Compound & Case & Theory & Remark & Quadrupole coupling C_Q of ¹⁷O [MHz] & Field-gradient asymmetry η \\
\hline
InGaZnO4 in the amorphous phase & O atom (bonded to 1 Ga and 2 Zn; to 1 In, 1 Ga and 1 Zn without the defect; 1.90 Å from the defect) at interstitial H (charge -1; as a hydroxyl; nearest metals Ga at 2.4 Å, Zn at 2.6 Å, In at 2.8 Å, Ga at 3.1 Å and Zn at 3.3 Å) & r2SCAN & such values missed their lab check; a learned potential made the glass; metals trap two of the electrons, and in HSE06 such forms are almost never as stable as charge +1; includes a lasting rearrangement of the glass & 3.90 & 0.19 \\